DFT results

- alpha-Al2O3 in R-3c, no. 167, Na at the Al position, charge -2, atom: Al with 6 O at 1.89 to 1.93 Å, 2.7 Å from the defect: r2SCAN ΔSCF (remark: such values missed their lab check, which had only other elements) Al 2p core-level shift (CLS) referenced to the ideal bulk crystal -1.14 eV, Al 2p BE shift due to initial-state effects, relative to the perfect lattice -1.15 eV, ΔEB(Al 2p) due to final-state effects (vs. the pristine host) 0.01 eV